[HSE06 hybrid DFT] bixbyite In2O3, iron replacing indium, 6-fold O-coordinated In site, mean distance 2.19 Å, total magnetic moment 4 μB for q = +1 and 5 μB for q = 0 (remark: such values missed their lab check): free-to-bound emission linewidth at 0 K (electron capture in charge state +1) = 0.56 eV
[PBEsol ΔSCF on r2SCAN+rVV10 geometries] amorphous Al2O3 with a surface fluorine density of 7.2 nm⁻², surface Al atom (bonded to 4 O and F, and to O of the adsorbate; 1.7 Å below the adsorbate-free surface's top heavy atom) beside intact adsorbed acetic acid, adsorption density 0.90 nm⁻² (remark: its lab check passed, but had no case like this; one small patch, and a learned potential made the glass; the surface is metastable, as it has a lower form; its calibration, in a metal, may not carry over): Al 2p3/2 binding energy (referenced to the vacuum level of the adsorbate-free surface, calibrated to one measured line) = 81.56 eV
[CCSD(T)//PBE0-D3(BJ)] gas-phase reaction Al(CH3CH(CH2)CH3)F2 → AlF2 + CH3CH(CH2)CH3 (remark: not checked against measurements): enthalpy change for the reaction at 298 K = 338.4 kJ/mol
[binary-encounter-Bethe (BEB) theory on Hartree-Fock orbitals with an ωB97M-V threshold] gaseous Zn(allyl)Cl, name: (allyl)chlorozinc (remark: not checked against measurements): total electron-impact ionization cross section at 10 eV = 0.163 Å², total electron-impact ionization cross section at 12 eV = 0.525 Å², total electron-impact ionization cross section at 15 eV = 1.98 Å², total electron-impact ionization cross section at 20 eV = 4.82 Å², total electron-impact ionization cross section at 30 eV = 8.86 Å², total electron-impact ionization cross section at 50 eV = 12.3 Å²
[HSE06-D3(BJ)//r2SCAN+rVV10] clean Si(001) 2×1, reaction SiH3CH3(g) → SiH2CH3* + H* (dissociative adsorption; SiH2CH3 goes to the Si atom and H to the Ga atom) at the two atoms of one dimer (bare Si and bare Ga), A = 2.36 nm² per surface cell (remark: r2SCAN+rVV10 missed its lab check on barriers; a lower path may exist): activation barrier relative to the adsorbed state = 0.76 eV, transition-state energy relative to the separated reactants = 0.08 eV, reverse reaction barrier = 1.55 eV, overall kinetic barrier (largest cumulative energy climb between any state and a later one) = 0.76 eV
[r2SCAN-D4//PBE0-D3(BJ)] gas-phase reaction MnCp2 → MnCp + Cp (remark: not checked against measurements; a ground state's spin is unsure): BDE_298 = 269.9 kJ/mol
[HSE06 hybrid DFT] cuprite (Cu2O), hydrogen replacing oxygen (remark: a charge may not be stable; this method missed its lab check on levels): zero-phonon energy for hole capture at a centre of charge 0 = 1.31 eV, lattice relaxation energy for hole capture by the 0 charge state = 0.62 eV, mean phonon energy of the q → q + 1 hole-capture transition with q = 0 = 48 meV, classical activation energy for non-radiative capture of a hole by the defect with charge 0 = 0.19 eV, luminescence band maximum for radiative capture of a hole by the defect with charge 0 = 0.69 eV, emission FWHM at room temperature for hole capture in charge state 0 = 0.48 eV
[B2GP-PLYP-D3(BJ)//ωB97X-D3(BJ)] the gas-phase dissociation nBuNH2 → NH2CH2CH2 + C2H5, parent molecule: butylamine (remark: not checked against measurements): bond dissociation energy D_0 = 3.62 eV
[ωB97M-V/SMD//B3LYP-D4] the aqueous cleavage of the P-O bond of [PH(O)2-OCH2CH3]⁻ by OH⁻, 3 further explicit waters, etchant at 1 mol/L, associative path (remark: this method missed its lab check; in ωB97M-V/SMD it lies below a neighboring minimum, so is no barrier from that side; continuum solvation is poor at so high a charge): Gibbs energy of activation Δ‡G for TS1 measured from the isolated reactants (formation of the P-O bond, 25 °C) = 115.1 kJ/mol, Gibbs free energy of TS2 (P–O bond cleavage with H transfer) relative to the separated reactants at 25 °C = 114.2 kJ/mol
[rev-vdW-DF2//r2SCAN+rVV10] OH-terminated α-cristobalite SiO2(101) with 4.9 OH nm⁻² as single silanols, reaction O-SiH2I* + H → O-SiHI* + H2 (hydrogen abstraction by a radical; following O-H* + SiH2I2 → O-SiH2I* + HI; the grafted Si is bonded to one O of the surface), in-plane supercell area of 1.63 nm² (remark: not checked against measurements): net energy change from isolated reactants to isolated products = -0.90 eV, energy change on going from infinitely separated reactants to surface-bound products, before any desorb = -1.00 eV, volatile by-product desorption energy = 0.09 eV
[r2SCAN+rVV10] a-Si3N4 with 4.3 NH2/nm² and 4.3 NH/nm², surface N atom (bonded to H and Si, and to Hf of the adsorbate; 0.7 Å below the adsorbate-free surface's top heavy atom) beside reacted HfI4 (split into HfI3 (on N) and I (on Si)), adsorption density 0.86 nm⁻² (remark: one small patch, and a learned potential made the glass; the surface is metastable, as it has a lower form; other products may be lower): N–H bond length = 1.02 Å, N–Si bond length = 1.71 Å, N–Hf(ads) bond length = 2.06 Å
[optB88-vdW//r2SCAN+rVV10] bare Ru(0001), reaction [C4H9S]* + TiCl4 → Cl* + [C4H9S]TiCl3 at a full inhibitor layer of butanethiol (bound by BuSH → C4H9S* + ½ H2; 5.7 per nm²), less one molecule per cell,, 1.57 nm² cell (remark: not checked against measurements; from a constrained structure, not a true saddle; the products lie above the transition state; the top may be a constrained point on the way into the layer): transition-state energy relative to the separated reactants = -0.36 eV
[LAK on r2SCAN geometries] amorphous InGaZnO4, O atom (bonded to 2 In and 1 Zn; to 2 In and 2 Zn without the defect; 3.44 Å from the defect) at interstitial H (charge -1; as H on metal; nearest metals Ga at 1.6 Å, Zn at 1.8 Å, Zn at 2.9 Å, Zn at 3.2 Å and Zn at 3.3 Å) (remark: such values missed their lab check; a learned potential made the glass; the structure isn't a minimum in HSE06; usually not the lowest form at this charge): oxygen-17 quadrupolar coupling C_Q = 2.91 MHz
[r2SCAN meta-GGA] N on O's site in amorphous In-Ga-Zn oxide (In:Ga:Zn = 4:1:1), at an O site originally bonded to In at 2.07 Å, In at 2.10 Å, In at 2.23 Å (remark: a learned potential made the glass; not checked against measurements, and a related check on crystals missed; a single hole may be bound too weakly; one site in one model): E_CBM - E(0/+) = -0.10 eV, E_CBM - E(−/0) = 0.08 eV, E(0/+) - E_VBM = 1.21 eV, E(−/0) - E_VBM = 1.03 eV
[ωB97X-D3(BJ)] gaseous W(CO)3(PH3)⁻, doublet, anion of: tricarbonyl(phosphine)tungsten: highest Hirshfeld spin population among the CO ligands = 0.20, Hirshfeld spin population on the PH₃ ligand = 0.17
[optB88-vdW//rev-vdW-DF2] surface reaction AlH3Br_ads → AlH2Br_ads + H_ads on single-crystal Mo(110) (remark: this method puts whole depositions too far uphill; a bond is so stretched that an adsorbate may be little more than its pieces): surface reaction energy ΔE, each adsorbate in its own cell = -0.18 eV
[rev-vdW-DF2] adlayer of Cp on Al-terminated γ-TiAl(110), in-plane cell area 1.83 nm² (remark: not checked against measurements): E_f per adsorbate at 3.8 nm⁻² (average, referenced to CH4(g) and H2(g)) = 5.57 eV, E_f per adsorbate at 4.4 nm⁻² (average, referenced to CH4(g) and H2(g)) = 5.60 eV
[HSE06 + Boltzmann transport with a constant relaxation time] L12 Ni3Sn [Pm-3m], r2SCAN structure (remark: the same calculation in r2SCAN missed its lab check on Hall coefficients for a constant mean free path; the mean Hall coefficient's sign depends on the scattering that is assumed): initial slope dρ_H/dB of the ordinary Hall resistivity at 295 K (negative if electron-like) = 18.4 ×10⁻¹⁰ m³/C
[r2SCAN+rVV10] Pca2_1 ZrO2 (001) slab in vacuum (6 cation layers), polar axis c, with 2 × (OH⁻ added on the positive face and H⁺ added on the negative face) per 27 Å² cell, faces named by its polarization as cut (remark: not checked against measurements; the film left that phase as it relaxed, and what it became depends on the search): interlayer relaxation between cation layers 1 and 2 relative to the bulk (numbered from the positive polar surface) = 3.8 %, interlayer relaxation between cation layers 2 and 3 relative to the bulk (numbered from the positive polar surface) = 3.2 %, interlayer relaxation between cation layers 3 and 4 relative to the bulk (numbered from the positive polar surface) = 3.3 %, interlayer relaxation between cation layers 4 and 5 relative to the bulk (numbered from the positive polar surface) = 3.2 %, interlayer relaxation between cation layers 5 and 6 relative to the bulk (numbered from the positive polar surface) = 3.8 %
[detailed balance with unit sticking on optB88-vdW//rev-vdW-DF2] TaCl3 adsorbed on the (10-12) facet of TaSi2 with Si as the terminating layer (remark: the same calculation in rev-vdW-DF2 missed its lab check on binding energies; the surface itself rearranges): common logarithm of the desorption rate coefficient k_des in s⁻¹ at 200 °C = -26.0, common logarithm of the desorption rate coefficient k_des in s⁻¹ at 300 °C = -18.4, common logarithm of the desorption rate coefficient k_des in s⁻¹ at 400 °C = -13.1
[LAK on r2SCAN geometries] amorphous multicomponent oxide with In, Ga and Zn cations in a mole ratio of 2:1:2, O atom (bonded to 1 In, 1 Ga and 1 Zn; 3.07 Å from the defect) at an O vacancy (charge 0; the missing O was bonded to 2 In and 2 Zn; nearest metals Zn at 1.6 Å, Zn at 1.7 Å, In at 1.9 Å, In at 2.6 Å and Ga at 3.4 Å) (remark: such values missed their lab check; a learned potential made the glass): oxygen-17 quadrupolar coupling C_Q = 4.74 MHz
[HSE06 on r2SCAN geometries] amorphous In-Ga-Zn oxide (In:Ga:Zn = 3:2:1), Ga atom (bonded to 5 O; 3.18 Å from the defect) at interstitial H (charge +1; as a hydroxyl; nearest metals Ga at 2.4 Å, In at 2.6 Å, In at 2.9 Å, In at 2.9 Å and In at 3.1 Å) (remark: such values missed their lab check; a learned potential made the glass; includes a lasting rearrangement of the glass): ⁷¹Ga quadrupole coupling constant (C_Q) = 3.4 MHz
[HSE06 hybrid DFT] monoclinic HfO2 [P21/c], scandium replacing hafnium, charge 0, spin 1/2, about C1 symmetry, nucleus: Sc with 7 O at 2.05 to 2.33 Å, part of the defect, 2.19 Å from the atom with the most spin (remark: transition-metal guests' couplings missed their lab check; a lower, rearranged state exists): ⁴⁵Sc HFC principal component A_ii (smallest by absolute value) = -11.4 MHz, principal ⁴⁵Sc hyperfine coupling constant (second largest in magnitude) = -11.8 MHz, largest-magnitude principal value of the ⁴⁵Sc hyperfine tensor = -12.5 MHz, core spin-polarisation part of the isotropic HFCC of scandium-45 = 1.34 MHz
[optB88-vdW//rev-vdW-DF2] hfac ligand loss from Rh(hfac)(CO)2* to give Rh(CO)2* and hfac* on Rh(211), hfac: hexafluoroacetylacetonate (remark: the same calculation in rev-vdW-DF2 missed its lab check; DFT didn't follow the whole path): E_a from the adsorbed reactant = 0.57 eV, transition-state level on the energy profile, with the gas-phase reactant as zero = -3.36 eV